Computed values

Q: What does r2SCAN give for CoTaSc2 (Imm2, orthorhombic)?
A: The density of states within about 0.2 eV of the Fermi level is 0.719 states/eV per atom, the mean Fermi velocity is 3.050 10⁵ m/s, the shear modulus (Hill average) is 58.24 GPa, the Young's modulus (Hill average) is 147.0 GPa, the Poisson's ratio (Hill average) is 0.262 and the longitudinal speed of sound in a polycrystal is 4.894 km/s.

Task: estimate the optB88-vdW result for TaZrHfSe6 (Cm, monoclinic) (on the lattice of HfZrTaS6).
Answer: theoretical band gap 0.00 eV

Q: What does MACE-MPA-0 (machine-learned potential) give for BiInCs2I6 (R-3, rhombohedral)?
A: The formation energy is -1.10 eV/atom.

Task: estimate the optB88-vdW result for C16H6S6 (C2/c) (at 3 GPa).
Answer: mean electron effective mass 2.23 m_e

Q: What does HSE06 give for Eu2Zn2GeSn (P-6m2, hexagonal) (remark: doubtful: it relaxed to a cell whose proportions differ from the given one's by over 8%)?
A: The density of states within about 0.2 eV of the Fermi level is 0.153 states/eV per atom, the spin polarisation near the Fermi level is 74.58 %, the shear modulus (Hill average) is 34.45 GPa, the Young's modulus (Hill average) is 81.64 GPa, the elastic constant C11 is 117.1 GPa and the elastic constant C12 is 25.77 GPa.

Task: estimate the PBEsol result for Co2RuTa (I4/mmm, tetragonal) (-0.8% biaxial strain in the (001) plane).
Answer: density of states within about 0.2 eV of the Fermi level 0.830 states/eV per atom, mean Fermi velocity 3.019 10⁵ m/s, energy relative to the unstrained cell 2.503 meV/atom and mean in-plane stress, positive in tension -3.985 GPa

Q: What does r2SCAN give for C10H6As4O4 (Fmmm, orthorhombic) (+1.2% biaxial strain in the (001) plane)?
A: The density of states within about 0.4 eV of the Fermi level is 0.052 states/eV per atom.

Task: estimate the MACE-MPA-0 (machine-learned potential) result for TlK2PO4 (Imm2, orthorhombic) (-1.5% biaxial strain in the (001) plane).
Answer: volume 17.8 Å³/atom